Q: What does DD-r2SCAN + one-dimensional multiphonon theory with HSE06 coupling give for a H$_{i}$-O$_{i}$ pair in monoclinic IGZO [P2/m, monoclinic] (ordered-cation model, N↑ − N↓ equivalent to 1 μB at q = 0 and 0 μB at q = -1) (remark: one charge is never the lowest (negative U); the carrier changes its orbital on the way; such values missed their lab check badly, and real capture can be far faster)?
A: The electron trapping cross-section at 300 K, direct multiphonon mechanism, trap charge 0 before capture is 1.4e-15 cm².

Task: estimate the r2SCAN + one-dimensional multiphonon theory with HSE06 coupling result for Pb on Hf's site in monoclinic HfO2 [P21/c] (net spin 0 μB at charge 0 and 1 μB at charge -1) (remark: one charge is never the lowest (negative U); such values missed their lab check badly, and real capture can be far faster).
Answer: electron trapping cross-section at 300 K, direct multiphonon mechanism, trap charge 0 before capture 1.1e-16 cm²

Q: What does r2SCAN + one-dimensional multiphonon theory with HSE06 coupling give for the Si$_{N}$ defect in wurtzite gallium(III) nitride [P6$_3$mc, hexagonal] (spin magnetic moments of 1 and 2 μB in charge states +2 and +1, respectively, metastable in charge state +1) (remark: it has rearranged away from the named sites; one charge is never the lowest (negative U); the same atoms are lower as another defect; a lower electronic state was found; such values missed their lab check badly, and real capture can be far faster)?
A: The electron trapping cross-section at 300 K, direct multiphonon mechanism, trap charge +2 before capture is 5.1e-14 cm².

Q: What does r2SCAN + one-dimensional multiphonon theory with HSE06 coupling give for the Cd$_{Si}$ defect in 4H-silicon carbide (at the h site of Si, total magnetic moment 1 μ_B for q = -1 and 0 μ_B for q = -2) (remark: from an extrapolated curve; other routes probably dominate; such values missed their lab check badly, and real capture can be far faster)?
A: The hole trapping cross-section at 300 K, direct multiphonon mechanism, trap charge -2 before capture is 4.8e-18 cm².

Task: estimate the HSE06 + one-dimensional multiphonon theory result for the Rh$_{Ge}$ defect in diamond-cubic germanium (total magnetic moment 0 μB for q = +1 and 1 μB for q = 0) (remark: the carrier changes its orbital on the way; from an extrapolated curve; such values missed their lab check badly, and real capture can be far faster).
Answer: hole trapping cross-section at 300 K, direct multiphonon mechanism, trap charge 0 before capture 3.3e-15 cm², hole trapping cross-section at 150 K, direct multiphonon mechanism, trap charge 0 before capture 1.7e-15 cm², hole trapping cross-section at 450 K, direct multiphonon mechanism, trap charge 0 before capture 3.6e-15 cm², direct multiphonon rate coefficient for hole capture at T = 300 K into the defect with initial charge q = 0 6.2e-08 cm³/s and apparent activation energy E$_σ$ for hole capture at charge 0, from the cross-section near 300 K 0.01 eV

Task: estimate the r2SCAN + one-dimensional multiphonon theory with HSE06 coupling result for the Os$_{Si}$ defect in β-silicon nitride (total magnetic moment 0 μB for q = 0 and 1 μB for q = -1) (remark: the carrier changes its orbital on the way; other routes probably dominate; such values missed their lab check badly, and real capture can be far faster).
Answer: hole trapping cross-section at 300 K, direct multiphonon mechanism, trap charge -1 before capture 7.8e-23 cm²

Task: estimate the DD-r2SCAN + one-dimensional multiphonon theory with HSE06 coupling result for the V$_{Si}$ defect in α-quartz silicon dioxide [P3$_2$21, trigonal] (spin magnetic moments of 0 and 1 μB in charge states 0 and -1, respectively, metastable in charge state -1) (remark: a lower electronic state was found; one charge is never the lowest (negative U); one vibration describes it poorly; from an extrapolated curve; such values missed their lab check badly, and real capture can be far faster).
Answer: electron trapping cross-section at 300 K, direct multiphonon mechanism, trap charge 0 before capture 3.2e-14 cm²

Task: estimate the r2SCAN + one-dimensional multiphonon theory with HSE06 coupling result for the C$_{i}$ defect in beta-gallium(III) oxide (spin magnetic moments of 1 and 0 μB in charge states +3 and +2, respectively, metastable in charge state +2) (remark: one charge is never the lowest (negative U); one vibration describes it poorly; from an extrapolated curve; near or past the s-wave limit, so it only shows fast capture; such values missed their lab check badly, and real capture can be far faster).
Answer: electron trapping cross-section at 300 K, direct multiphonon mechanism, trap charge +3 before capture 7.7e-12 cm²